Simulation summary

We ran DFT-HSE06 on Mn on Nb's site in ferroelectric LiNbO3 (R3c) and found that its nearest-neighbour Mn–O distance, charge state +2 is 1.87 Å, its off-centre displacement of the Mn atom at charge +2 is 0.30 Å, its nearest-neighbour Mn–O distance, charge state +1 is 1.80 Å, its off-centre displacement of the Mn atom at charge +1 is 0.24 Å, its nearest-neighbour Mn–O distance, charge state 0 is 1.80 Å and its off-centre displacement of the Mn atom at charge 0 is 0.17 Å.
When interstitial Mn in tetragonal PbTiO3 (P4mm) is calculated with DFT-r2SCAN, the nearest-neighbour Mn–O distance, charge state +3 is 1.86 Å, the nearest-neighbour Mn–O distance, charge state +2 is 1.87 Å and the nearest-neighbour Mn–O distance, charge state +1 is 1.89 Å.